First-principles data

Ti₂CN [P-3m1], (10-10)-oriented surface, thickness t = 5.2 Å by MACE-MPA-0 (machine-learned potential) => specific surface energy 2.76 J/m^2
CrTiH [Amm2], (110)-oriented surface, thickness t = 8.7 Å by PW91 (remark: doubtful: it includes the strain energy of another functional's geometry) => specific surface energy 2.25 J/m^2
In₂BAs₃ [Imm2], (100)-oriented surface, thickness t = 5.9 Å by PET-OMAD-S (machine-learned potential) => specific surface energy 0.49 J/m^2
MoW₂Si₆ [C222], (001)-oriented surface, thickness t = 13.2 Å by PET-OMAD-S (machine-learned potential) => specific surface energy 1.90 J/m^2
MnP-type NiSi [Pnma], (100) surface, 5.1 Å film by PBEsol => specific surface energy 2.40 J/m^2
chalcopyrite InCuSe₂, (110)-oriented surface, thickness t = 4.1 Å by PBE => specific surface energy 0.26 J/m^2
SnPbSTe [R3m], (11-20)-oriented surface, thickness t = 4.4 Å by PBE => specific surface energy 0.13 J/m^2
InGaN2 [R-3m], (11-20) surface, 9.4 Å film by PBEsol => specific surface energy 1.51 J/m^2
SnZnO₃ [C2/m], (001)-oriented surface, thickness t = 15.1 Å by PBEsol => specific surface energy 0.92 J/m^2
ZnCd [P-6m2], (11-20)-oriented surface, thickness t = 8.7 Å by revPBE => specific surface energy 0.57 J/m^2
ZnMgO₂ [P3m1], (11-20)-oriented surface, thickness t = 6.6 Å by PBE => specific surface energy 1.09 J/m^2
AlGa₃Sb₄ [Cm], (010)-oriented surface, thickness t = 4.3 Å by PBE+D4 (remark: doubtful: it includes the strain energy of another functional's geometry) => specific surface energy 0.60 J/m^2
FeB-type LaSi, (010)-oriented surface, thickness t = 6.0 Å by PBE => specific surface energy 0.91 J/m^2
WMoSi4 [Cmmm], (010) surface, 15.8 Å film by PBEsol (remark: doubtful: it includes the strain energy of another functional's geometry) => specific surface energy 2.72 J/m^2
TiHfSi₂ [Pmc2₁], (010)-oriented surface, thickness t = 5.1 Å by PBEsol => specific surface energy 2.59 J/m^2
orthorhombic MoGe₂, (010)-oriented surface, thickness t = 5.2 Å by PBE => specific surface energy 1.66 J/m^2
InNi₂Sb [Pmn2₁], (100)-oriented surface, thickness t = 7.6 Å by AM05 (remark: doubtful: it includes the strain energy of another functional's geometry) => specific surface energy 1.32 J/m^2
Ti₃CN₂ [P2₁/m], (100)-oriented surface, thickness t = 5.2 Å by LDA (remark: doubtful: it includes the strain energy of another functional's geometry) => specific surface energy 3.48 J/m^2
In₂CO [P3m1], (11-20)-oriented surface, thickness t = 7.4 Å by PBE => specific surface energy 0.86 J/m^2
ZrO2 [P42/nmc], (100) surface, 9.0 Å film by PBE => specific surface energy 1.32 J/m^2 [experiment: ZrO2 (tetragonal, P42/nmc): mean surface energy = 0.9 J/m² (powder, nanostructure, surface enthalpy, nanocrystalline, area from XRD crystallite size, oxide melt solution calorimetry)]
CsLiS [P63/mmc], (11-20) surface, 4.3 Å film by r2SCAN => specific surface energy 0.30 J/m^2
chalcopyrite AlAgTe₂, (110)-oriented surface, thickness t = 13.2 Å by PET-MAD-S 1.6+D3(BJ) (machine-learned potential) => specific surface energy 0.46 J/m^2
IrRu [P4/mmm], (110)-oriented surface, thickness t = 7.6 Å by PBE (remark: doubtful: it includes the strain energy of another functional's geometry) => specific surface energy 3.02 J/m^2
wurtzite MgTe, (11-20)-oriented surface, thickness t = 13.7 Å by PET-MAD-S 1.6 (machine-learned potential) => specific surface energy 0.34 J/m^2